DFT results

r²SCAN run on LaCuGe2 (110) surface (space group Cmcm) finished: work function Φ = 2.89 eV
r²SCAN+rVV10 run on In7AlSb8 (110) surface (space group F-43m) finished: E_surf = 0.57 J m-2
r²SCAN+rVV10 run on germanium disulphide (space group R-3m) finished: mass per unit volume = 3.82 g/cc, decomposition energy ΔEd (compound minus competing phases) = 114 meV per atom, atomization energy per atom = 3.69 eV per atom; vs observed: GeS2 (orthorhombic, Fdd2): density 3.01 g/cm³ (298 K); GeS2 (phase not stated): cohesive energy 3.63 eV per atom (heats of formation)
Boltzmann equation in the hybrid HSE06 run on La2S3 (space group Pnma) finished: fractional contribution of the wave-like channel to κph at T = 300 K (BTE, HSE06 force constants) = 8.47 %, κL,max/κL,min at 300 K (HSE06, BTE) = 1.98, smallest eigenvalue of κ_lat (HSE06, phonon BTE, T = 300 K) = 1.71 W/m·K, HSE06 average phonon linewidth-to-frequency ratio at 300 K = 2.1 %, Tr(κph)/3 at 300 K at the HSE06 level = 2.43 W/m·K; vs observed: La2S3 (phase not stated): thermal conductivity 2.3 W/(m K) (293 K)